Calculated properties

| crystal | system | method | remark | result |
|---|---|---|---|---|
| amorphous Ga-Zn oxide (Ga:Zn = 5:1) | Ga atom (neighbours O at 1.81, 1.82, 1.84 and 1.92 Å; nearest metal Ga at 2.95 Å; 2.69 Å from the defect) at an O vacancy with two H 3.8 and 4.0 Å away (charge +1; as unbonded H and H on metal; the missing O was bonded to 3 Ga; the metals nearest to the vacant site are Ga at 1.7 Å, Ga at 2.1 Å, Ga at 2.5 Å, Ga at 3.0 Å and Ga at 3.4 Å) | HSE06 on r2SCAN geometries | a learned potential made the glass; this method's Ga and In couplings were 30 to 70% too small in two measured radicals; the isotropic part lacks core polarization; this form is never the stable one in HSE06 | Fermi contact term of the ⁶⁹Ga nucleus -32.6 MHz; ⁶⁹Ga principal HFCC (smallest in magnitude) -31.8 MHz; principal ⁶⁹Ga HFCC (middle in magnitude) -32.7 MHz; largest-magnitude principal value of the ⁶⁹Ga hyperfine tensor -33.2 MHz |
| polar o-phase of Hf0.5Zr0.5O2 (Pca2₁) | biaxially strained (0%) (011) film, single Hf16Zr16O64 SQS, coherent polarization reversal through the tetragonal structure | LDA | not checked against measurements | energy barrier for polarization reversal 60.2 meV per formula unit; c-axis spontaneous polarization, half the polarization change on switching 56.6 μC/cm² |
| unfunctionalized NiAl(110) | ordered monolayer of the phosphonic acid C6H7O3P (R-PO(OH)2 → RPO3* + H2, R = phenyl), 4.33 molecules/nm², 2 per cell | r2SCAN+rVV10 on rev-vdW-DF2 geometries | this kind of calculation missed its lab check; such changes were mostly too negative | work-function modification Δϕ due to the coating -2.33 eV |
| gaseous Pd(OH)(hfac)⁺ | doublet, cation of: (hexafluoroacetylacetonato)(hydroxo)palladium | ωB97X-D3(BJ) | - | smallest palladium–oxygen internuclear separation (central atom to ligand) 1.847 Å; maximum centre-to-ligand Pd–O distance 1.944 Å; θ_min(O–Pd–O) 93 degrees; widest angle at palladium between two Pd–O bonds 173 degrees |
| CH3C(O)CHC(CH2)O* + H* formation from acetylacetonate (acac*) on Al/Ru-terminated RuAl(110) | acac: acetylacetonate | RPBE//rev-vdW-DF2 | - | transition-state energy relative to the adsorbed reactant 0.64 eV |
| diffusion of the pair of substitutional C and a vacancy on Si sites in bulk fluorite CoSi2 | - | RPBE | not checked against measurements | activation energy for migration 1.31 eV |
| amorphous ternary oxide containing gallium and zinc in a mole ratio of 1 to 1 | O atom (bonded to 4 Zn; 3.72 Å from the defect) at an O vacancy (charge +2; the missing O was bonded to 3 Ga; nearest metals Ga at 1.8 Å, Ga at 1.8 Å, Ga at 2.3 Å, Zn at 3.3 Å and Zn at 3.4 Å) | HSE06 on r2SCAN geometries | such values missed their lab check; a learned potential made the glass; includes a lasting rearrangement of the glass | nuclear quadrupole coupling constant C_Q of ¹⁷O 2.96 MHz |
| w-aluminum nitride | O replacing N neighboring O replacing N (ON–ON), charge +1, spin 1/2, about Cs symmetry, nucleus: Al with 2 N at 1.88 to 1.91 Å and 2 O at 1.99 to 2.00 Å, with the most spin | HSE06 | this charge is never the stable one | aluminum-27 nuclear quadrupole coupling eQV_zz/h 13.3 MHz; quadrupole asymmetry parameter 0.62; atomic spin population (Voronoi partitioning) 0.264 electrons; s contribution to the site's PAW-sphere spin magnetisation 0.046 electrons; spin-up minus spin-down p occupation in the atom's PAW sphere 0.048 electrons; atomic d spin population ρd (PAW sphere) 0.011 electrons |